DFT results

| crystal | space group | theory | density ρ [g/cm^3] | energy above the lowest-energy combination of other phases [meV/atom] | cohesive energy (E_coh) [eV atom⁻¹] |
|---|---|---|---|---|---|
| Ba5O4F2 | P-3m1 | r2SCAN+rVV10 | 5.80 | 34 | 5.38 |